Calculated properties

- amorphous SiOₓ with x = 1.75 (modelled as Si40O70), reaction Si-O + HF → Si-F + H-O of one molecule with one Si-O bond, at one 1.63 Å bond picked for a low transition state, with the attacked Si bonded to 4 O, and the leaving O to 2 Si at an angle of 119° to the bond: r²SCAN+rVV10 (remark: not checked against measurements; the glass is a bond-switching model) relative energy ΔE of the reactant complex (free gas + empty glass = 0) -0.40 eV
- Si(110) with H termination away from the reaction site, reaction GeH4(g) → GeH3* + H* (dissociative adsorption) at two bonded surface atoms (bare Si and bare Si), 1.25 nm² surface cell: transition-state theory on r²SCAN+rVV10 (remark: this method missed its lab check on barriers) log10 of the number of barrier crossings per second per free site from the gas at 1 Torr, 400 °C 1.9, log10 of the number of barrier crossings per second per free site from the gas at 1 Torr, 600 °C 2.2, log10 of the number of barrier crossings per second per free site from the gas at 1 Torr, 800 °C 2.4, log10 of the number of barrier crossings per second per free site from the gas at 1 Torr, 1000 °C 2.5, log10 of the rate constant in s⁻¹ from the adsorbed state at 400 °C 9.0, log10 of the rate constant in s⁻¹ from the adsorbed state at 600 °C 9.7
- Ge (Fd-3m) with Ga on 3.12% of the Ge sites (1.4×10²¹ cm⁻³), periodic array of neutral dopants, at the undoped r2SCAN lattice, no spin-orbit coupling, conduction band edge taken at L: r2SCAN meta-GGA (remark: not checked against measurements) E_V − E_F 0.483 eV, height of the conduction-band minimum (CBM) above the Fermi energy 0.903 eV
- amorphous In-Ga-Zn oxide (In:Ga:Zn = 3:1:2), O atom (of a hydroxyl; neighbours In at 2.32 Å (which has 6 O), In at 2.34 Å (6 O), In at 2.36 Å (6 O); H at 0.972 Å; 0.97 Å from the defect) at interstitial H (charge +1; as a hydroxyl; nearest metals In at 2.6 Å, In at 2.6 Å, In at 2.7 Å, In at 3.1 Å and In at 3.3 Å): r²SCAN ΔSCF (remark: a learned potential made the glass; without the cell's charged background, about 0.2 eV higher per unit of positive charge) O 1s binding energy relative to the average for oxygen in the defect-free film 1.85 eV
- amorphous mixed oxide of indium, gallium and zinc in the atomic proportions 4:2:3, In atom (neighbours O at 2.08, 2.13, 2.14, 2.16 and 2.18 Å; nearest metal In at 3.24 Å; 2.47 Å from the defect) at an O vacancy (charge +2; the missing O was bonded to 1 In, 1 Ga and 2 Zn; nearest metals Zn at 2.1 Å, In at 2.5 Å, Ga at 2.6 Å, Zn at 2.7 Å and Zn at 3.5 Å): LAK ΔSCF on r²SCAN geometries (remark: not checked against measurements; a learned potential made the glass; includes a lasting rearrangement of the glass; without the cell's charged background, about 0.2 eV higher per unit of positive charge) In 3d binding energy relative to the average for indium in the defect-free film 0.35 eV
- amorphous ternary oxide containing indium and gallium in a mole ratio of 1 to 5, Ga atom (bonded to 5 O at 1.81 to 2.22 Å), quenched structure 2, no defects: HSE06 on r²SCAN geometries (remark: such values missed their lab check; a learned potential made the glass) ⁷¹Ga C_Q 26.4 MHz
- wurtzite AlN, oxygen interstitial, q = +1, spin S = 1/2: DFT (PBEsol) minimum principal value of the onsite force-constant tensor Φ_ii of the oxygen atom 3.0 eV/Å², intermediate principal value of the onsite force-constant tensor Φ_ii of the oxygen atom 20.5 eV/Å², on-site IFC of O (stiffest axis) 37.4 eV/Å²
- amorphous Ga2O3, Ga atom (bonded to 5 O; 3.81 Å from the defect) at an O vacancy holding two H (charge +2; as one H on metal and a hydroxyl; the missing O was bonded to 3 Ga; nearest metals Ga at 1.8 Å, Ga at 1.9 Å, Ga at 2.4 Å, Ga at 3.1 Å and Ga at 3.5 Å): HSE06 on r²SCAN geometries (remark: such values missed their lab check; a learned potential made the glass) ⁷¹Ga C_Q 15.7 MHz
- clean (001) face of TiSi₂ in the C54 structure, O atom (bonded to C, and to Si and Ti of the surface) of intact adsorbed acetone, surface concentration Γ = 0.64 nm⁻²: PBEsol ΔSCF on r²SCAN+rVV10 geometries (remark: not checked against measurements; the thin slab distorts; the surface is metastable, as it has a lower form) core-level O 1s binding-energy shift (relative to O bonded to C in gaseous acetone, after adding the adsorbate-free surface's work function) -2.16 eV
- reaction Ru(CH3)Cp(CO)* → RuCp(CO)* + CH3* on Ru(0001): RPBE//rev-vdW-DF2 (remark: this method puts whole depositions too far uphill) reaction energy with each species adsorbed separately -0.84 eV
- gaseous AlMe2(NEtMe), name: (ethylmethylamido)dimethylaluminium: ωB97M-V//ωB97X-D3(BJ) (remark: the ion is at best metastable) root-mean-square orbital radius r_rms of the excess electron (relaxed anion) 2.8 Å
- pair of neutral Ca and Cd atoms in vacuum, state: lowest found, energy reference: free atoms: scalar-relativistic LDA (remark: not checked against measurements) E_int at R = 0.25 Å 9922.7 eV, E_int at R = 0.3 Å 6585.2 eV, E_int at R = 0.35 Å 4430.4 eV, E_int at R = 0.4 Å 3104.6 eV, E_int at R = 0.45 Å 2247.1 eV, E_int at R = 0.5 Å 1670.4 eV
- tetragonal rutile SnO₂, gallium replacing tin, charge 0, spin 1/2, about C2v symmetry, nucleus: Sn with 6 O at 2.02 to 2.19 Å, 2.19 Å from the atom with the most spin, mean of 2 alike: PBEsol on HSE06 geometries (remark: the isotropic part lacks core polarization) Fermi contact term of the ¹¹⁹Sn hyperfine interaction 143 MHz, anisotropic ¹¹⁹Sn hyperfine coupling constant b (A∥ = a + 2b) 3.97 MHz
- amorphous In-Ga-Zn oxide (In:Ga:Zn = 2:1:1), O atom (bonded to 1 In, 1 Ga and 2 Zn at 1.88 to 2.48 Å), defect-free, quenched sample 1: LAK on r²SCAN geometries (remark: such values missed their lab check; a learned potential made the glass) NQCC C_Q for ¹⁷O 4.20 MHz
- amorphous mixed oxide of indium, gallium and zinc in the atomic proportions 1:2:1, Ga atom (bonded to 4 O at 1.81 to 1.90 Å), quenched structure 2, no defects: r²SCAN with semicore states (remark: such values missed their lab check; a learned potential made the glass) ⁷¹Ga C_Q 18.6 MHz
- dissociative ionization of gas-phase MnI(CO)₅ by electron impact to give Mn(CO)₅⁺ + I + 2e⁻: r²SCAN-D4//ωB97X-D3(BJ) (remark: not checked against measurements) thermodynamic threshold (T = 0 K) 10.08 eV
- ε1-Cu₃Ge, at the r2SCAN equilibrium geometry, lattice constants ordered a < c < b: r²SCAN + SOC + Boltzmann transport with a constant mean free path (remark: the same calculation in r2SCAN missed its lab check) low-field Hall coefficient R_0 for H ∥ a at T = 295 K 1.96 ×10⁻¹⁰ m³/C, ordinary Hall effect (OHE) coefficient in a weak b-axis magnetic field at 295 K (negative for electrons) 0.767 ×10⁻¹⁰ m³/C, ordinary Hall coefficient R_0 in the low-field limit (T = 295 K, H ∥ c, negative for electrons) 1.27 ×10⁻¹⁰ m³/C, ordinary Hall effect (OHE) coefficient averaged over orientations at 295 K (weak field, negative for electrons) 1.33 ×10⁻¹⁰ m³/C
- *CH₂C(CH)CH₂ → *CH₂C(C)CH₂ + *H on t-MoSi₂(112) (tetragonal phase, Si-terminated): rev-vdW-DF2 (remark: this method missed its lab check) activation energy from the adsorbed reactant 1.25 eV
- gaseous SiCl3(OH): PBE0-D3(BJ) permanent dipole moment 1.58 D, ε_HOMO -9.34 eV, calculated ε_LUMO − ε_HOMO 8.69 eV, vibrational zero-point energy 51.9 kJ mol⁻¹, standard molar entropy at 298 K 352 J/(mol K), wavenumber of the strongest IR-active mode in the harmonic approximation 611 cm^-1
- clean NiSi(010) with adsorbed TaCl₅, face indexed in Pnma with b the shortest axis, molecularly adsorbed at 0.89 per nm²: rev-vdW-DF2 (remark: may include a relaxation of the slab itself; the thin slab distorts; the surface is metastable, as it has a lower form; at best metastable, as a reacted form is lower in r2SCAN+rVV10) shortest adsorbate–surface Ta–Ni distance 2.59 Å
- elementary step Mo(C₆H₆)₂* → Mo(C₆H₆)* + C₆H₆* on Mo(110) at an H precoverage of 4.6 nm⁻², surface cell area 1.75 nm²: harmonic transition-state theory on rev-vdW-DF2 (remark: this method missed its lab check on clean surfaces' barriers; a lower path, on which other bonds change too, may exist; the path may rise further; only an estimate, as no saddle converged; may be too fast, as any rise to the separated fragments isn't counted) log10(k_1/s⁻¹), forward step, T = 200 °C 0.1, log10(k_1/s⁻¹), forward step, T = 300 °C 2.2, log10(k_1/s⁻¹), forward step, T = 400 °C 3.7
- free-standing (001) slab of polar orthorhombic (Pca21) Hf₀.₅Zr₀.₅O₂ with 6 cation layers, P ∥ c, alternating Hf/Zr planes, 1 × (OH⁻ on the P+ face, H⁺ on the P− face) adsorbed per 26 Å²: one-shot HSE06 on r²SCAN+rVV10 orbitals and geometries (remark: not checked against measurements; sensitive to the arrangement of H; the k-mesh can miss a band edge) ionization energy (IE) of the surface toward which the polarization points 7.26 eV, ionization energy (IE) at the face with negative polarization charge 7.12 eV, electron affinity (EA) on the face with positive polarisation charge 2.19 eV, E_vac − E_CBM at the negative polar face 2.05 eV, calculated bandgap (counting any surface states) 5.06 eV
- amorphous TiO2 with 4.1 OH per nm², bis(ethylcyclopentadienyl)ruthenium adsorbed on a full inhibitor layer of 3-hexyne (bound by hexyne + H* → C6H11*; 2.7 per nm²), 1.46 nm² cell: rev-vdW-DF2//r²SCAN+rVV10 (remark: not checked against measurements; one patch of a glass that a learned potential made) adsorption energy for molecular (undissociated) adsorption, negative if favorable -0.59 eV
- Si₂N₂O (space group No. 36), silicon vacancy, charge -1, spin 1/2, about C1 symmetry, nucleus: Si with 1 O at 1.63 Å and 3 N at 1.72 to 1.73 Å, 3.7 Å from the atom with the most spin: HSE06 hybrid DFT (remark: this charge is never the stable one; the isotropic part lacks core polarization) smallest-magnitude principal value of the ²⁹Si hyperfine tensor 1.13 MHz, ²⁹Si principal hyperfine coupling constant (intermediate in magnitude) 1.59 MHz, silicon-29 hyperfine interaction along the principal axis of strongest coupling 2.06 MHz